Computed values

formula & case & theory & remark & result \\
\hline
rock salt magnesium oxide & Sc_Mg–B_Mg pair, charge +2, atom: Sc with 6 O at 2.05 to 2.17 Å, part of the defect & PBEsol ΔSCF on r²SCAN geometries & such values missed their lab check, which had only other elements & ΔEB(Sc 2p) relative to Sc_Mg (q = +1) 0.06 eV \\
hexagonal gallium nitride & F_i–Sc_Ga pair, charge -1, atom: Sc with 1 F at 1.97 Å and 4 N at 2.09 to 2.15 Å, part of the defect & HSE06 ΔSCF on r²SCAN geometries & such values missed their lab check, which had only other elements & ΔEB(Sc 2p) relative to Sc_Ga (q = 0) -0.30 eV \\